{"compound": "MgZnO2:Si (space group Pmc2₁) with Si substituting 12.5% of Mg, [Si_Mg] = 2.6×10²¹ cm⁻³", "system": "ordered alloy, neutral dopants in a periodic supercell, undoped r2SCAN lattice parameters, without SOC", "method": "r²SCAN", "remark": "the same calculation in HSE06 missed its lab check", "absorption-edge blueshift of the pristine host in the rigid-band approximation (RBA) at equivalent electron doping [eV]": 2.204, "rigid-band conductivity effective mass of the pure host at the same free-electron density [m_e]": 0.752, "unscreened plasma frequency ħω_p (rigid-band model of the undoped host, same electron density) [eV]": 3.12}